Simulation summary

Within PBE, Al1 Mn2 Zn1 (space group P4/mmm) is found to have a total magnetic moment per atom of 1.32 μ_B/atom.
Within LDA, an isolated sheet of Ge1 S2 (space group P42/nmc) (2L) is found to have an electron affinity χ of 4.11 eV.
A Sb substitutional on Sn in ordered MgSn0.5Ge0.5O3 (space group R3) (1 out of 4) was studied in PBE, where its length of lattice vector a equals 5.201 Å, its c lattice constant equals 13.90 Å, its average nearest-neighbor distance at the 6-coordinate dopant site equals 2.150 Å and its relative change in volume per atom equals 0.661 %.
A (11-20)-oriented surface of Al1 In1 N3 Sc1 (space group P3m1) (6.3 Å thin film) was studied in PBE, where its VBM depth below vacuum equals 4.50 eV.
Within PBE, the (010) surface of NaLiAl2O4 (space group C2/m) (4.3 Å film) is found to have a calculated lowest direct bandgap of 2.405 eV.
A (10-10)-oriented surface of N3 V2 (space group P-3m1) (7.2 Å thin film) was studied in r2SCAN, where its near-Fermi-level density of states (DOS, window half-width ≈ 0.2 eV) equals 0.326 states/eV per atom.
Within r²SCAN+D4, a neutral vacancy on the Te sublattice (site 1 of 3) in Cd2 S3 Te3 Zn4 (space group Cm) (vs. pure elements, 36 atoms/cell) is found to have an E_f of 2.86 eV.
Within PBEsol, a (010)-oriented surface of Mo2 Nb1 W2 (space group Fmmm) (4.5 Å thin film) is found to have a surface energy of 3.07 J/m².